Simulation summary

- hexagonal TaNb$_2$VN$_4$ (P$\bar{6}$m2), neutral Vac$_{V}$ defect, supercell size: 32 atoms, reference: pure elements: hybrid DFT (HSE06) (remark: doubtful: it includes the strain energy of another functional's geometry) formation energy 4.2 eV
- orthorhombic Y$_4$IrTe$_3$ (Cmmm), neutral Y$_{Te}$ defect (site 1 of 2), supercell size: 32 atoms, reference: pure elements: SG4 (remark: doubtful: it includes the strain energy of another functional's geometry) formation energy 4.5 eV
- Cd2Zn5S6Se (R3m), neutral Zn vacancy (site 2 of 5), 42-atom cell, from the pure elements: PET-OMat-S (machine-learned potential) formation energy 3.7 eV
- tetragonal Mg$_4$GaSn$_3$ (P4/mmm), neutral Ga$_{Sn}$ defect (site 1 of 2), supercell size: 32 atoms, reference: pure elements: DFT (r2SCAN) formation energy -0.1 eV
- TiNb2Zn6 (P6/mmm), neutral H interstitial, 27-atom cell, from the pure elements: OFR2 (remark: doubtful: it includes the strain energy of another functional's geometry) formation energy 0.0 eV
- cubic AuAl$_7$ (Fm$\bar{3}$m), neutral V$_{Al}$ defect (next to 10 Al and 2 Au), Au-rich case, periodic cell with 64 atoms: hybrid DFT (HSE06) (remark: doubtful: it includes the strain energy of another functional's geometry) formation energy 0.4 eV
- Zr3Ta4C7 (P1), neutral C interstitial, 42-atom cell, from the pure elements: hybrid DFT (HSE06) (remark: doubtful: it includes the strain energy of another functional's geometry) formation energy 4.1 eV
- tetragonal HfPd$_{14}$Ag (P4/mmm), neutral V$_{Pd}$ defect (site 3 of 5), supercell size: 32 atoms, reference: pure elements: r2SCAN+SOC formation energy 1.5 eV
- cubic ScVF$_6$ (Fm$\bar{3}$m), neutral Sc$_{V}$ defect, supercell size: 32 atoms, reference: pure elements: r2SCAN+rVV10 (remark: doubtful: the cells may be in different spin or electronic states, so their differences needn't come from the stated change) formation energy -4.3 eV
- tetragonal Si$_5$C$_3$ (I$\bar{4}$2m), neutral V$_{C}$ defect (site 1 of 2), C-rich case, periodic cell with 40 atoms: DFT (PBEsol) (remark: doubtful) formation energy 2.7 eV
- rhombohedral CoCu$_2$Al$_4$ (R$\bar{3}$m), neutral Co$_{Cu}$ defect, supercell size: 28 atoms, reference: pure elements: PET-OMat-S (machine-learned potential) formation energy -0.3 eV
- RuNi2Cu (P-6m2), neutral Ru-on-Cu antisite, 36-atom cell, from the pure elements: DFT (r2SCAN) formation energy 0.7 eV
- triclinic PbCdSeTe (P1), neutral Pb$_{Se}$ defect (next to 1 Cd and 2 Pb), supercell size: 36 atoms, reference: pure elements: rVV10 (remark: doubtful) formation energy 1.6 eV
- hexagonal lutetium oxyselenide (P6$_3$/mmc), neutral Lu$_{i}$ defect, supercell size: 30 atoms, reference: pure elements: SOGGA (remark: doubtful: it includes the strain energy of another functional's geometry) formation energy 4.3 eV
- hexagonal La$_3$CdAlS$_7$ (P6$_3$), neutral Al$_{i}$ defect, supercell size: 24 atoms, reference: pure elements: hybrid DFT (HSE06) (remark: doubtful: it includes the strain energy of another functional's geometry) formation energy 2.7 eV
- rhombohedral Hf$_2$CrMn$_3$ (R$\bar{3}$m), neutral V$_{Cr}$ defect, supercell size: 24 atoms, reference: pure elements: DFT (r2SCAN) (remark: doubtful: it includes the strain energy of another functional's geometry) formation energy 3.0 eV
- tetragonal CaLa$_2$Zn (P4/mmm), neutral V$_{Zn}$ defect, supercell size: 32 atoms, reference: pure elements: DFT (r2SCAN) formation energy 1.3 eV
- orthorhombic SnGe$_{13}$ (Imm2), neutral Ge$_{i}$ defect, Sn-rich case, periodic cell with 28 atoms: hybrid DFT (HSE06) (remark: doubtful: it includes the strain energy of another functional's geometry) formation energy 4.1 eV
- rhombohedral La$_8$Ge$_3$AsTe$_4$ (R$\bar{3}$m), neutral V$_{Te}$ defect (site 1 of 2), supercell size: 32 atoms, reference: pure elements: PET-OMat-S (machine-learned potential) formation energy 3.9 eV
- BiMn7O12 (Cm), neutral Mn vacancy (site 3 of 5), 40-atom cell, from the pure elements: DFT (PBEsol) formation energy 2.0 eV
- orthorhombic RhPtPdSn (Pmmm), neutral Pt$_{Rh}$ defect, supercell size: 32 atoms, reference: pure elements: DFT (PBEsol) formation energy -0.3 eV
- trigonal WMo$_3$S$_4$Se$_2$Te$_2$ (P3m1), neutral V$_{Se}$ defect (site 2 of 2), supercell size: 36 atoms, reference: pure elements: vdW-DF2 (remark: doubtful: it includes the strain energy of another functional's geometry) formation energy 1.7 eV
- Fe8Zn (I4/mmm), neutral Fe vacancy (14-fold site), 27-atom cell, Zn-rich: hybrid DFT (HSE06) (remark: doubtful: it includes the strain energy of another functional's geometry) formation energy 1.0 eV
- MgFeRh4Al2 (P4/mmm), neutral Fe vacancy, 32-atom cell, from the pure elements: optB88-vdW (remark: doubtful: it includes the strain energy of another functional's geometry) formation energy 1.5 eV
- monoclinic ZrTi$_2$MoN$_2$ (P2/m), neutral H$_{i}$ defect, supercell size: 24 atoms, reference: pure elements: DFT (PBEsol) formation energy -0.6 eV
- rhombohedral LaZnPS (R$\bar{3}$m), neutral V$_{Zn}$ defect, supercell size: 32 atoms, reference: pure elements: DFT (r2SCAN) formation energy 2.5 eV
- monoclinic HfFe$_6$Zn$_6$ (C2/m), neutral V$_{Fe}$ defect (site 2 of 2), supercell size: 26 atoms, reference: pure elements: r2SCAN+rVV10 (remark: doubtful: it includes the strain energy of another functional's geometry) formation energy 1.4 eV
- InGa5Al2N8 (P-4m2), neutral N vacancy (next to 1 Al, 2 Ga and 1 In), 32-atom cell, from the pure elements: optB88-vdW (remark: doubtful: it includes the strain energy of another functional's geometry) formation energy 3.5 eV
- trigonal AuAgF$_6$ (P312), neutral Ag$_{i}$ defect, supercell size: 24 atoms, reference: pure elements: SevenNet-l3i5 (machine-learned potential) formation energy -1.3 eV
- trigonal Pt$_5$S$_3$Se$_6$Te (P3m1), neutral S$_{i}$ defect, supercell size: 45 atoms, reference: pure elements: r2SCAN+D3(BJ) formation energy 0.8 eV
- hexagonal HfTiN$_2$ (P6$_3$/mmc), neutral V$_{Ti}$ defect, supercell size: 32 atoms, reference: pure elements: PET-OMAD-S (machine-learned potential) formation energy 3.8 eV
- MgZrCu4 (F-43m), neutral Mg-on-Zr antisite, 24-atom cell, from the pure elements: DFT (r2SCAN) formation energy 0.1 eV